Calculated properties

crystal  space group  case  functional  remark  result  lab value
Ti2WZr  P4/mmm, #123  -  DFT-LDA  -  reflectance at 589 nm 59.37 %; optical constant n at 589 nm 3.064; Im(ñ) at 589 nm 3.695; optical constant n at 193 nm 0.866; Im(ñ) at 193 nm 2.210  -
ZrNbGe2  P-6m2  at 5 GPa  DFT (PBEsol)  -  reflectance at 589 nm 43.43 %; optical constant n at 589 nm 3.287; Im(ñ) at 589 nm 2.205; optical constant n at 193 nm 2.188; Im(ñ) at 193 nm 2.091  -
Bi2CaFeO6  R3, #146  -  OFR2  -  reflectance at 589 nm 24.73 %; optical constant n at 589 nm 2.860; Im(ñ) at 589 nm 0.547; optical constant n at 193 nm 1.661; Im(ñ) at 193 nm 1.936  -
InSc2CSn  P4/mmm  on the lattice of AgSc2CSn  r2SCAN meta-GGA  -  reflectance at 589 nm 52.22 %; optical constant n at 589 nm 3.226; Im(ñ) at 589 nm 3.025; optical constant n at 193 nm 1.048; Im(ñ) at 193 nm 1.966  -
CsVBr6  F-43m  -  HSE06 hybrid DFT  doubtful: two programs disagree under PBEsol  reflectance at 589 nm 28.93 %; optical constant n at 589 nm 2.576; Im(ñ) at 589 nm 1.308  -
LiO6Pb2Ru  I4/m, #87  -  r2SCAN meta-GGA  -  reflectance at 589 nm 41.91 %; optical constant n at 589 nm 2.159; Im(ñ) at 589 nm 2.211; optical constant n at 193 nm 2.548; Im(ñ) at 193 nm 1.382  -
CNNbZr  Pmma, #51  -  DFT (PBEsol)  -  reflectance at 589 nm 38.04 %; optical constant n at 589 nm 2.409; Im(ñ) at 589 nm 1.983; optical constant n at 193 nm 2.221; Im(ñ) at 193 nm 2.335  -
GaS3Sb3Te3  Pm, #6  -1% uniaxial strain along [010]  r2SCAN+D3(BJ)  -  reflectance at 589 nm 53.78 %; optical constant n at 589 nm 4.628; Im(ñ) at 589 nm 2.894; optical constant n at 193 nm 1.195; Im(ñ) at 193 nm 1.710  -
GeMoV2  Ama2, #40  -  r2SCAN meta-GGA  -  reflectance at 589 nm 60.84 %; optical constant n at 589 nm 4.353; Im(ñ) at 589 nm 3.975; optical constant n at 193 nm 1.725; Im(ñ) at 193 nm 2.401  -
OTeZr  P63mc, #186  -  TM  -  reflectance at 589 nm 39.59 %; optical constant n at 589 nm 3.706; Im(ñ) at 589 nm 1.546; optical constant n at 193 nm 1.836; Im(ñ) at 193 nm 2.111  -
AtLa3O4  P4/mmm, #123  -  HSE06+BSE  -  reflectance at 589 nm 15.06 %; optical constant n at 589 nm 2.269  -
Se2Si  Ibam, #72  -  TASK  -  reflectance at 589 nm 12.59 %; optical constant n at 589 nm 2.100; Im(ñ) at 589 nm 0.000; optical constant n at 193 nm 2.343; Im(ñ) at 193 nm 1.061  -
CaHfSe3  Amm2, #38  -  DFT (PBEsol)  -  reflectance at 589 nm 38.69 %; optical constant n at 589 nm 3.745; Im(ñ) at 589 nm 1.386; optical constant n at 193 nm 1.759; Im(ñ) at 193 nm 1.893  -
S2Sb2Te  I4/mmm, #139  -  SCAN+rVV10  -  reflectance at 589 nm 62.57 %; optical constant n at 589 nm 5.135; Im(ñ) at 589 nm 4.152; optical constant n at 193 nm 1.069; Im(ñ) at 193 nm 1.820  -
Sr2Mg5Si3  P4mm  -  DFT (PBEsol)  -  reflectance at 589 nm 55.45 %; optical constant n at 589 nm 3.682; Im(ñ) at 589 nm 3.337; optical constant n at 193 nm 0.520; Im(ñ) at 193 nm 1.756  -
Se5Ti  Cmcm, #63  +2.4% biaxial strain in the (010) plane, other dimensions held  rev-vdW-DF2  -  reflectance at 589 nm 42.97 %; optical constant n at 589 nm 2.526; Im(ñ) at 589 nm 2.299; optical constant n at 193 nm 1.190; Im(ñ) at 193 nm 1.264  -
CaP2Pd4Si2Y  P4mm, #99  +2% uniaxial strain along [110]  SG4  -  reflectance at 589 nm 47.06 %; optical constant n at 589 nm 2.672; Im(ñ) at 589 nm 2.589; optical constant n at 193 nm 1.886; Im(ñ) at 193 nm 1.771  -
CoNiAl2  I4/mmm  -  DFT (PBEsol)  -  reflectance at 589 nm 40.73 %; optical constant n at 589 nm 2.364; Im(ñ) at 589 nm 2.154; optical constant n at 193 nm 1.996; Im(ñ) at 193 nm 2.465  -
epsilon-CW2  -  +2% biaxial strain in the (11-20) plane  rSCAN  -  reflectance at 589 nm 51.97 %; optical constant n at 589 nm 3.421; Im(ñ) at 589 nm 2.991; optical constant n at 193 nm 2.236; Im(ñ) at 193 nm 2.202  -
BiLiO2  P4/nmm, #129  -  DFT-LDA  -  reflectance at 589 nm 20.91 %; optical constant n at 589 nm 2.580; Im(ñ) at 589 nm 0.482; optical constant n at 193 nm 1.724; Im(ñ) at 193 nm 1.462  -
Fe5Al3  Cmmm  +1.5% uniaxial strain along [001]  BEEF-vdW  doubtful  reflectance at 589 nm 58.69 %; optical constant n at 589 nm 2.765; Im(ñ) at 589 nm 3.550; optical constant n at 193 nm 1.914; Im(ñ) at 193 nm 1.885  -
PbGe2Si5  Pmm2  -  DFT-LDA  -  reflectance at 589 nm 47.57 %; optical constant n at 589 nm 4.985; Im(ñ) at 589 nm 1.487; optical constant n at 193 nm 0.696; Im(ñ) at 193 nm 2.431  -
Cr2N4TiV  Pmmm, #47  at 6 GPa  TASK  -  reflectance at 589 nm 48.47 %; optical constant n at 589 nm 1.976; Im(ñ) at 589 nm 2.546; optical constant n at 193 nm 2.263; Im(ñ) at 193 nm 1.593  -
HfTiRhAu3  P4mm  -  SCAN  -  reflectance at 589 nm 50.59 %; optical constant n at 589 nm 4.213; Im(ñ) at 589 nm 2.633; optical constant n at 193 nm 1.555; Im(ñ) at 193 nm 2.328  -
Al2MgO4 spinel  -  -1.5% uniaxial strain along [111]  DSH  -  reflectance at 589 nm 5.072 %; optical constant n at 589 nm 1.581; Im(ñ) at 589 nm 0.000; optical constant n at 193 nm 1.669; Im(ñ) at 193 nm 0.000  unstrained Al2MgO4 (spinel, Fd-3m): refractive index = 1.727 (single crystal, at 589 nm)
Y2Zn17  R-3m, #166  +2.4% biaxial strain in the (0001) plane  BEEF-vdW  -  reflectance at 589 nm 72.19 %; optical constant n at 589 nm 3.180; optical constant n at 193 nm 0.275; Im(ñ) at 193 nm 1.929  -
CdSSnTe  I-4m2, #119  -  r2SCAN meta-GGA  -  reflectance at 589 nm 49.67 %; optical constant n at 589 nm 3.756; Im(ñ) at 589 nm 2.689; optical constant n at 193 nm 1.298; Im(ñ) at 193 nm 1.684  -
B11 TiAu  P4/nmm  -  r2SCAN meta-GGA  -  reflectance at 589 nm 57.26 %; optical constant n at 589 nm 3.560; Im(ñ) at 589 nm 3.539; optical constant n at 193 nm 1.342; Im(ñ) at 193 nm 2.372  -
FePd2Pt5  I4/mmm, #139  at 1.5 GPa  BEEF-vdW  -  reflectance at 589 nm 73.68 %; optical constant n at 589 nm 2.249; Im(ñ) at 589 nm 4.861; optical constant n at 193 nm 1.282; Im(ñ) at 193 nm 1.495  -
CoCu4Ti3  P4mm, #99  -  r2SCAN meta-GGA  -  reflectance at 589 nm 60.88 %; optical constant n at 589 nm 2.670; Im(ñ) at 589 nm 3.719; optical constant n at 193 nm 1.021  -
F6HgRe  R-3, #148  -  r2SCAN meta-GGA  -  reflectance at 589 nm 0.240 %; optical constant n at 589 nm 1.024; Im(ñ) at 589 nm 0.096; optical constant n at 193 nm 1.236; Im(ñ) at 193 nm 0.874  -
Nb2RuCo3Si4  P-4m2  at 15 GPa  r2SCAN meta-GGA  -  reflectance at 589 nm 51.46 %; optical constant n at 589 nm 4.296; Im(ñ) at 589 nm 2.712; optical constant n at 193 nm 1.770; Im(ñ) at 193 nm 2.260  -